* wurtzite Ga0.75Sc0.25N with In on 8.33% of the cation sites, stress-free, one quasi-random Ga32Sc12In4N48 cell, uniform polarization reversal through the layered hexagonal structure: r2SCAN+rVV10 average anion displacement during polarization switching, measured against the cations 1.226 Å, path-averaged Z* per anion -3.00 e
* splitting of a free GaBr3(C2H4) molecule into neutral GaBr2(C2H4) and Br fragments: r2SCAN-D4//ωB97X-D3(BJ) (remark: not checked against measurements) bond cleavage energy at 0 K 3.38 eV
* SiCl4 adsorbed on fluorinated rutile SnO2(110), with 4.7 terminal F and 4.7 bridging F per nm², coverage 0.78 per nm², reacted: split into SiFCl3 (with F from the surface, unbound) and Cl (on Sn), 1 Si-Cl bond opened: ωB97M-V//r2SCAN+rVV10 (remark: not checked against measurements; depends on the slab's thickness; other products may be lower) reactive adsorption energy relative to the gas-phase molecule (negative = exothermic) -1.28 eV
* amorphous In-Ga-Zn oxide (In:Ga:Zn = 3:2:1), In atom (bonded to 6 O; 3.27 Å from the defect) at interstitial H (charge -1; as H on metal; nearest metals Ga at 1.8 Å, In at 2.0 Å, Zn at 2.4 Å, In at 2.5 Å and Ga at 2.8 Å): HSE06 on r2SCAN geometries (remark: such values missed their lab check, which had only other elements; a learned potential made the glass; usually not the lowest form at this charge; includes a lasting rearrangement of the glass) C_Q (e²qQ/h) of ¹¹⁵In 275 MHz